First-principles data

With rev-vdW-DF2, we obtain for CF3C(O)2CHC(O)CF2O* on Cu(111) a nearest-neighbour O_ads–Cu_surf distance of 1.93 Å, a nearest-neighbour C_ads–Cu_surf distance of 2.29 Å, a max. O-C bond length (adsorbate) of 1.42 Å, a longest intra-adsorbate C-C bond length of 1.56 Å and a max. C-F bond length (adsorbate) of 1.38 Å. Calculations on EtCOOH adsorbed on bare Cu2O(111) (coverage 0.81 per nm², intact) with r2SCAN+rVV10 yield a shortest interfacial O-Cu bond, adsorbate O to substrate Cu of 1.85 Å, a shortest H···O hydrogen-bond distance in O-H···O, adsorbate as donor of 1.47 Å, a largest change in O–H bond distance upon adsorption of 0.076 Å and a largest change in C–O bond distance upon adsorption of -0.062 Å.